First-principles data

## Cl18Nb6Rb2Sr (R-3, #148)
r²SCAN+rVV10 results
average Bader volume per Rb atom: 27.4 Å³
average Bader volume per Sr atom: 18.8 Å³
average Bader volume per Nb atom: 13.7 Å³
average Bader volume per Cl atom: 27.7 Å³

## CdS (R3m, #160)
r²SCAN+rVV10 results
average Bader volume per Cd atom: 20.5 Å³
average Bader volume per S atom: 29.6 Å³

## Ca2Rb3S6U (C2/m, #12)
r²SCAN+rVV10 results
average Bader volume per Rb atom: 27.5 Å³
average Bader volume per Ca atom: 13.6 Å³
average Bader volume per U atom: 18.5 Å³
average Bader volume per S atom: 33.5 Å³

## O13P3W2 (P21/c, #14)
r²SCAN+U results
average Bader volume per W atom: 9.6 Å³
average Bader volume per P atom: 2.8 Å³
average Bader volume per O atom: 16.3 Å³

## Au2S3Si (Cmc21, #36)
r²SCAN+rVV10 results
average Bader volume per Au atom: 24.4 Å³
average Bader volume per Si atom: 6.0 Å³
average Bader volume per S atom: 26.4 Å³

## Au5La4Y (P4/mmm, #123)
r2SCAN meta-GGA results
average Bader volume per La atom: 22.7 Å³
average Bader volume per Y atom: 15.8 Å³
average Bader volume per Au atom: 30.8 Å³

## BaCu2N4Sr4 (P4/ncc, #130)
r2SCAN meta-GGA results
average Bader volume per Ba atom: 31.7 Å³
average Bader volume per Sr atom: 20.7 Å³
average Bader volume per Cu atom: 22.9 Å³
average Bader volume per N atom: 20.2 Å³

## AuMgRbSe2 (Cmme, #67)
r²SCAN+rVV10 results
average Bader volume per Rb atom: 28.7 Å³
average Bader volume per Mg atom: 6.4 Å³
average Bader volume per Au atom: 28.2 Å³
average Bader volume per Se atom: 37.4 Å³

## Y4RuRh2 (I4/mmm)
r2SCAN meta-GGA results
average Bader volume per Y atom: 16.8 Å³
average Bader volume per Ru atom: 30.4 Å³
average Bader volume per Rh atom: 30.0 Å³

## ζ′-Ag2Ga
r2SCAN meta-GGA results
average Bader volume per Ag atom: 17.5 Å³
average Bader volume per Ga atom: 15.3 Å³

## Bi6O12Sn (R-3, #148)
r2SCAN meta-GGA results
average Bader volume per Bi atom: 17.6 Å³
average Bader volume per Sn atom: 10.2 Å³
average Bader volume per O atom: 14.3 Å³

## Ba3CaS9U2 (P-3m1, #164)
r²SCAN+rVV10 results
average Bader volume per Ba atom: 30.1 Å³
average Bader volume per Ca atom: 11.8 Å³
average Bader volume per U atom: 17.5 Å³
average Bader volume per S atom: 31.4 Å³

## C2Co2La3N3 (I4/mmm, #139)
r2SCAN meta-GGA results
average Bader volume per La atom: 18.7 Å³
average Bader volume per Co atom: 10.7 Å³
average Bader volume per C atom: 8.3 Å³
average Bader volume per N atom: 13.5 Å³

## Ca2Cu3Si (R-3m, #166)
r2SCAN meta-GGA results
average Bader volume per Ca atom: 13.2 Å³
average Bader volume per Cu atom: 18.0 Å³
average Bader volume per Si atom: 21.5 Å³

## Cr3MnNb2 (R-3m, #166)
r2SCAN meta-GGA results
average Bader volume per Nb atom: 15.3 Å³
average Bader volume per Cr atom: 13.3 Å³
average Bader volume per Mn atom: 13.8 Å³

## La4In3Ga (P4/mmm)
r2SCAN meta-GGA results
average Bader volume per La atom: 26.0 Å³
average Bader volume per In atom: 35.0 Å³
average Bader volume per Ga atom: 30.3 Å³

## Tl5Sn3Br12 (P-62m)
r²SCAN+rVV10 results
average Bader volume per Tl atom: 31.0 Å³
average Bader volume per Sn atom: 22.1 Å³
average Bader volume per Br atom: 36.8 Å³

## Mn2Sc3Si3 (Cmcm, #63)
r2SCAN meta-GGA results
average Bader volume per Sc atom: 11.7 Å³
average Bader volume per Mn atom: 15.5 Å³
average Bader volume per Si atom: 23.1 Å³

## CaNiO8S2 (C2/m, #12)
r²SCAN+U results
average Bader volume per Ca atom: 12.4 Å³
average Bader volume per Ni atom: 8.8 Å³
average Bader volume per S atom: 3.5 Å³
average Bader volume per O atom: 14.6 Å³

## Pt3Ag3Au (P63/m)
r2SCAN meta-GGA results
average Bader volume per Pt atom: 17.2 Å³
average Bader volume per Ag atom: 14.9 Å³
average Bader volume per Au atom: 18.1 Å³

## F4LaRb (Pnma, #62)
r2SCAN meta-GGA results
average Bader volume per Rb atom: 24.2 Å³
average Bader volume per La atom: 17.4 Å³
average Bader volume per F atom: 14.7 Å³

## CuRuO4 (I41/a)
r²SCAN+U+rVV10 results
average Bader volume per Cu atom: 10.2 Å³
average Bader volume per Ru atom: 10.5 Å³
average Bader volume per O atom: 11.9 Å³

## Y2CuZn (Fm-3m)
r2SCAN meta-GGA results
average Bader volume per Y atom: 17.1 Å³
average Bader volume per Cu atom: 25.9 Å³
average Bader volume per Zn atom: 26.8 Å³

## Sc2V4Zn3C3 (C2/c)
r2SCAN meta-GGA results
average Bader volume per Sc atom: 10.7 Å³
average Bader volume per V atom: 10.1 Å³
average Bader volume per Zn atom: 18.9 Å³
average Bader volume per C atom: 12.1 Å³